Benchmark for MgFeSiO4 (Pnma)

Debye temperature. In the lab it is 800 K (olivine (α), 350 to 700 K, calorimetric, mean over 350-700 K, from heat capacity). Calculations give 595 K with r2SCAN+U.

Longitudinal speed of sound. Measurements give 7.45 km/s (olivine structure, polycrystal, bulk density 3.732 g/cm3) and 7.66 km/s (olivine structure, polycrystal, bulk density 3.82 g/cm3). Calculations give 7.52 km/s with r2SCAN+U.

Transverse speed of sound. Measurements give 4.18 km/s (olivine structure, polycrystal, bulk density 3.732 g/cm3) and 4.36 km/s (olivine structure, polycrystal, bulk density 3.82 g/cm3). Calculations give 3.94 km/s with r2SCAN+U.